DFT results

Formula	Symmetry	Method	CIE L*	CIE 1976 a* coordinate	b* (CIELAB color)	C* value in CIELAB color space
tetragonal Ni5SiTe2	I4/mmm	r2SCAN+rVV10	82	-1	8	8
tetragonal La5S4Sb	I4/mmm	r2SCAN+rVV10	53	-3	-3	4